DFT results

* Si: the Si(001) surface with 1 Cl, 1 Ge and 3 H added, structure 33896d: r²SCAN energy relative to the initial configuration -0.66 eV
* HfO2: polar orthorhombic HfO2 with 4 C and 1 N added, and 3 O removed, in charge state +1, structure 6e3ebc: PBEsol energy relative to the initial configuration -6.20 eV
* GaN: GaN with 2 C added and 1 N removed, structure 938499: PBEsol energy relative to the initial configuration -0.59 eV
* SiC: 4H-SiC with 1 B and 1 N added, and 1 C removed, structure fa1d60: r²SCAN energy relative to the initial configuration -2.95 eV
* Ru: the Ru(0001) surface with 1 F and 2 Ru added, structure b8114a: PBEsol energy relative to the initial configuration -0.15 eV
* ZrO2: monoclinic ZrO2 with 1 N, 1 Ti and 1 H added, and 1 Zr removed, in charge state −2, structure 09acce: PBEsol energy relative to the initial configuration -2.41 eV
* Ge: the Ge(001) surface with 3 P and 3 H added, structure 0dc71e: PBEsol energy relative to the initial configuration 0.76 eV
* BN: monolayer hexagonal BN with 1 C and 1 O added, and 3 B removed, structure 5c03ec: r²SCAN energy relative to the initial configuration -10.25 eV